DFT results

* B1 magnesium oxide, nitrogen-nitrogen pair (N_O–N_O), charge +3, spin 1/2, about C2v symmetry, nucleus: Mg with 4 O at 1.89 to 2.11 Å and 2 N at 1.98 to 2.54 Å, 2.54 Å from the atom with the most spin, mean of 2 alike: HSE06 quadrupole coupling eQVzz/h of ²⁵Mg -5.96 MHz, field-gradient asymmetry η 0.56, net spin on the atom (in its Voronoi cell) 0.025 electrons, net s spin on the atom (in its PAW sphere) 0.005 electrons, net p spin on the atom (in its PAW sphere) 0.007 electrons, net d spin on the atom (in its PAW sphere) 0.005 electrons
* monoclinic zirconia, magnesium-carbon pair (Mg_Zr–C_O), charge -1, spin 1/2, on the O site with 3 Zr at a mean 2.09 Å, about C1 symmetry, nucleus: Mg with 6 O at 2.03 to 2.43 Å and 1 C at 2.50 Å, part of the defect, 2.5 Å from the atom with the most spin: DD-PBE0 on HSE06 geometries (remark: this charge is never the stable one) quadrupole coupling eQVzz/h of ²⁵Mg -4.86 MHz, net spin on the atom (in its Voronoi cell) 0.003 electrons
* monoclinic hafnium oxide [P2_1/c], tungsten-magnesium pair (W_Hf–Mg_Hf), charge +1, spin 1/2, about C1 symmetry, nucleus: Mg with 7 O at 2.01 to 2.41 Å, part of the defect, 2.16 Å from the atom with the most spin: HSE06 (remark: this charge is never the stable one) quadrupole coupling eQVzz/h of ²⁵Mg 4.56 MHz, field-gradient asymmetry η 0.48, net spin on the atom (in its Voronoi cell) -0.003 electrons, net s spin on the atom (in its PAW sphere) -0.001 electrons, net p spin on the atom (in its PAW sphere) -0.001 electrons
* cubic diamond (carbon), tin-magnesium pair (Sn_C–Mg_C), charge +2, spin 1, about C3v symmetry, nucleus: Mg with 9 C at 1.82 to 2.05 Å and 1 Sn at 2.25 Å, part of the defect, 3.73 Å from the atom with the most spin: PBEsol on HSE06 geometries (remark: probably depends on the cell's size) quadrupole coupling eQVzz/h of ²⁵Mg 5.80 MHz, net spin on the atom (in its Voronoi cell) 0.030 electrons